MACE-MPA-0 (machine-learned potential) gives Na2In2TeSe3 in #5 a heat of formation of -0.77 eV/atom.
RPA@r2SCAN gives Ba2AuP in #225 a heat of formation of -1.03 eV/atom.
PBEsol gives TaOsP in #189 a heat of formation of -0.58 eV/atom.
PBEsol predicts that In2GaAl2P3Sb2 in #8 has a heat of formation of -0.24 eV/atom.
r2SCAN+SOC gives Rb3WS4 in #217 a heat of formation of -1.14 eV/atom.
SG4 gives Ba2Sr2InGa3Al4 in #107 a heat of formation of -0.38 eV/atom.
LDA gives SrZn3Al in #107 (remark: doubtful: it includes the strain energy of another functional's geometry) a heat of formation of -0.21 eV/atom.
PBEsol+D3 gives MgGaAlSe2STe in P1 a heat of formation of -0.85 eV/atom.
PBEsol gives Cs3RbAuBr3 in #38 a heat of formation of -1.44 eV/atom.
LDA predicts that Cs2CaCl4 in #139 (remark: doubtful: it includes the strain energy of another functional's geometry) has a heat of formation of -2.38 eV/atom.
r2SCAN predicts that YCu2Al3 in #191 has a heat of formation of -0.49 eV/atom.
LDA gives IrPtSn4 in P4/mmm (remark: doubtful: it includes the strain energy of another functional's geometry) a heat of formation of -0.40 eV/atom.
r2SCAN predicts that CdMg4S4Se in #119 has a heat of formation of -1.45 eV/atom.
r2SCAN+rVV10 predicts that IrPtAl2 in #225 has a heat of formation of -0.91 eV/atom.
PBEsol gives Al2RuPd in #225 a heat of formation of -0.81 eV/atom.
PBEsol gives Cs2Ag2TiS4 in #21 a heat of formation of -1.06 eV/atom.
SevenNet-l3i5 (machine-learned potential) predicts that Sr2LaNbO6 in #148 has a heat of formation of -2.98 eV/atom.
HSE06+D3(BJ) gives TiHfS4 in P-6m2 a heat of formation of -1.51 eV/atom.
HSE06 gives Ni2CuMg3 in #164 a heat of formation of -0.12 eV/atom.
r2SCAN+D3(BJ) gives SrMgAsI in #166 a heat of formation of -1.54 eV/atom.
HSE06 predicts that CsRb3Tl2In2Te4 in Pm has a heat of formation of -0.69 eV/atom.
WC predicts that RhNiP in #216 has a heat of formation of -0.63 eV/atom.
SCAN gives Zr8LiPdAg2 in #139 (remark: doubtful: it includes the strain energy of another functional's geometry) a heat of formation of -0.20 eV/atom.
PBEsol gives Cd3PClI2 in #6 a heat of formation of -0.58 eV/atom.